formula  symmetry  system  functional  remark  result  measured
Ti3PtS8  P-3m1  -  rev-vdW-DF2  -  E$_f$ -1.2 eV/atom  -
AlScYLaO$_6$  R3  [11$\bar{2}$0] axis strained uniaxially by -1%  DFT-LDA  -  E$_{strained}$ − E$_{unstrained}$ 0.902 meV/atom; stress along the uniaxial loading direction (positive for tension) -2.409 GPa  -
ZnPbMg$_2$Te$_4$  Cm  in the Mg$_2$CdZnTe$_4$ lattice  HSE06 hybrid DFT  -  computed electronic band gap 1.1 eV  -
Au$_3$Co$_3$Fe  R3m  -  EAM (force field)  without LO-TO splitting  highest phonon wavenumber at q = 0 (without LO–TO splitting) 252 cm⁻¹  -
ZrW$_2$S$_5$Te  P3m1  -  r2SCAN+D3(BJ)  -  volume per atom 20 Å³ per atom  -
A15 PtCr$_3$  -  at a pressure of 5 GPa  GGA-PBEsol  -  N(E) within ~0.2 eV of E$_F$ 1.381 states/eV per atom  -
ordered In$_{0.25}$Ga$_{0.75}$P  P3m1  under biaxial strain of -1% in the (10$\bar{1}$0) plane  rev-vdW-DF2  -  hole eff. mass (directional harmonic avg.) 0.260 m_0; E$_{strained}$ − E$_{unstrained}$ 2.335 meV/atom; avg. in-plane stress (+ = tension) -1.654 GPa  -
Ag$_2$InSb  P2$_1$/m  -  PET-OMat-S (machine-learned potential)  -  lowest ω$_{opt}$(Γ) (< 0 if imaginary) 30.42 cm⁻¹  -
AlGaNSb  Pmn2$_1$  -  DFT-LDA  doubtful: it includes the strain energy of another functional's geometry  E$_f$ -0.2 eV/atom  -
ordered Hf$_{0.5}$Zr$_{0.5}$S$_3$  Pm  -  r2SCAN+D3(BJ)  -  E$_f$ -1.5 eV/atom  -
Li2SnGeS4  Cm  -0.5% biaxial strain in the (100) plane  GGA-PBEsol  -  hole eff. mass (directional harmonic avg.) 0.743 m_0; E$_{strained}$ − E$_{unstrained}$ 0.302 meV/atom; avg. in-plane stress (+ = tension) -0.420 GPa  -
SnTe$_2$ (tin ditelluride)  P6$_3$mc  under biaxial strain of -1% in the (0001) plane  r2SCAN-L  -  N(E) within ~0.2 eV of E$_F$ 0.387 states/eV per atom  -
PdTe$_5$  C2/m  under biaxial strain of -2% in the (001) plane  GGA-PBEsol  doubtful: it relaxed to a cell whose proportions differ from the given one's by over 8%  volume per atom 27 Å³ per atom  -
Sn$_2$TiS$_3$Se$_3$  R3  -  PBEsol+DMFT  -  largest local d moment surviving at long times in the paramagnet 0.013 μ_B; maximum short-time (τ = 0) d-shell moment 1.424 μ_B  -
Ga$_2$Ag$_2$Eu  I4/mmm  -  r2SCAN meta-GGA  -  volume per atom 21 Å³ per atom  -
HgAgLiSiS$_4$  Pc  -  HSE06 hybrid DFT  -  computed smallest direct gap 2.453 eV  -
IrTi  P4/mmm  [001] axis strained uniaxially by -2.4%  HSE12s+SOC  -  computed electronic band gap 0.0 eV  unstrained IrTi (phase not stated): band gap 0 eV (a metal, no gap)
Al$_3$In$_2$As$_3$Sb$_2$  Imm2  under biaxial strain of +1.5% in the (001) plane  MS0  -  computed electronic band gap 0.7 eV  -
LiZrPd2  P63/mmc  -  PET-OMAD-S (machine-learned potential)  -  second-order elastic constant C$_{44}$ 41.24 GPa; Poisson's ratio (Hill) 0.343; speed of sound (longitudinal, polycrystalline) 4.701 km s⁻¹; S-wave velocity of the polycrystalline material 2.298 km s⁻¹; θ$_D$^el 303.6 K  -
SnFeLaPbO$_6$  Pc  -  CAM-B3LYP  not the ground state  highest spin magnetic moment among all atomic sites 4.182 μ_B  -
FePd2Co5  I4/mmm  at 1.5 GPa  CHGNet 0.3.0 (machine-learned potential)  -  volume per atom 12 Å³ per atom  -
Cd2InSbO6  R3  -  MACE-MPA-0 (machine-learned potential)  -  volume per atom 13 Å³ per atom  -
CdBH$_5$  C2/c  -  HSE06 hybrid DFT  -  computed smallest direct gap 3.654 eV; hole eff. mass (directional harmonic avg.) 1.022 m_0  -
Fr2NiH4  I4/mmm  at 1.5 GPa  r2SCAN meta-GGA  -  optical reflectance for 589 nm light 11.44 %; n at 589 nm 1.991; optical extinction coefficient at a wavelength of 589 nm 0.214; n at 193 nm 1.896; optical extinction coefficient at a wavelength of 193 nm 0.460  -